SrB2O4 in P63/mcm was studied in r²SCAN+rVV10, where its net spin moment equals 0.00 μB per atom.
PaSiTe in I4/mmm was studied in r²SCAN+rVV10, where its D_calc equals 8.88 g/cm3, its decomposition energy (negative if stable) equals -1 meV per atom, its E_coh equals 5.52 eV atom⁻¹ and its DOS at the Fermi level equals 0.73 per eV per atom.
the (107) YBr2 surface in I4/mmm was studied in r²SCAN+rVV10, where its surface formation energy equals 0.30 J/m^2.
InTa3Se2 in P4/mmm was studied in GGA-PBEsol, where its net spin moment equals 0.00 μB per atom.